Within DFT-r2SCAN, Zr₂Rh₂AsP (space group P4̄m2) is found to have an energy of formation of -1.17 eV per atom.
Within r²SCAN+D3(BJ), LaAlTa₂O₈ (space group Imm2) is found to have a volume of 13.1 Å³ per atom.